Computed values

PBEsol predicts that FeMnCaC₂ (space group Fdd2) has a density of states N(E) averaged over approximately EF ± 0.4 eV of 0.694 states/eV per atom, a near-EF spin polarization of -8.75 %, a largest local magnetic moment (spin contribution) of 0.268 Bohr magnetons and an energy of mixing ΔE_mix (reference states: CaFe₂C₂ and CaMn₂C₂, both in space group Fddd) of -2.961 meV per atom.
mBEEF gives B substituting for Te in Nb3Te (space group Pm-3n) (1 in 8) a density of states N(E) averaged over approximately EF ± 0.4 eV of 0.485 states/eV per atom.
rVV10 gives neutral Zr on the Hf site (site 1 of 2) in TaZrHf₂S₈ (space group P2/m) (24 atoms per supercell) a density of states N(E) averaged over approximately EF ± 0.4 eV of 0.309 states/eV per atom.
HSE06 predicts that Ga₂Cu₂Y (space group I4/mmm) has a density of states N(E) averaged over approximately EF ± 0.4 eV of 0.384 states/eV per atom.
r2SCAN predicts that Rh-site Ag (site 5 of 7) in CoRh (space group P3m1) (14.3% Ag doping) has a density of states N(E) averaged over approximately EF ± 0.4 eV of 1.011 states/eV per atom, a near-EF spin polarization of -32.38 %, a total magnetization of the cell of 15.79 Bohr magnetons and a largest local magnetic moment (spin contribution) of 2.160 Bohr magnetons.
r2SCAN gives neutral In on the Nb site in InMn₄Nb (space group F4̄3m) (24 atoms per supercell) a density of states N(E) averaged over approximately EF ± 0.4 eV of 0.604 states/eV per atom, a near-EF spin polarization of -18.14 %, a total magnetization of the cell of 56.06 Bohr magnetons and a largest local magnetic moment (spin contribution) of 3.849 Bohr magnetons.
r2SCAN+D3(BJ) gives ReW₃S₂Se₆ (space group Pm) a density of states N(E) averaged over approximately EF ± 0.4 eV of 0.196 states/eV per atom.
r2SCAN predicts that NiAs-type AlP (space group P63/mmc) (remark: doubtful) has a density of states N(E) averaged over approximately EF ± 0.4 eV of 0.175 states/eV per atom.